Computed values

At the r²SCAN+U level, Ni3Mo2O8(TeO3) in C2/m shows a bulk modulus of 106 GPa.